Calculated properties

crystal	case	functional	remark	result
amorphous Al2O3	Fe on Al's site	HSE	this method missed its lab check; a learned potential made the glass	SD of vertical charge transition level from E_VBM across defect sites (q: +1 → 0) 0.29 eV; SD of vertical charge transition level from E_VBM across defect sites (q: 0 → -1) 0.31 eV; SD of vertical charge transition level from E_VBM across defect sites (q: -1 → 0) 0.35 eV; SD of vertical charge transition level from E_VBM across defect sites (q: -2 → -1) 0.60 eV
a-SiBAlOxNy (Si:B:Al = 55:23:22, O:N = 50:50)	-	r2SCAN+rVV10	a learned potential made the glass	cv (harmonic, 500 K) 1.02 J g⁻¹ K⁻¹; cv (harmonic, 600 K) 1.10 J g⁻¹ K⁻¹
a-Zr0.5Te0.5O2	-	r2SCAN+rVV10	a learned potential made the glass	Cahill-Watson-Pohl minimum thermal conductivity at T = 300 K 0.75 W/m-K; high-temperature minimum thermal conductivity (Cahill model) 0.80 W/m-K; longitudinal wave velocity 4.06 km/s; vT 2.30 km/s
amorphous Ba40B34Si26 oxide	-	r2SCAN+rVV10	a learned potential made the glass	longitudinal wave velocity 4.07 km/s; vT 2.08 km/s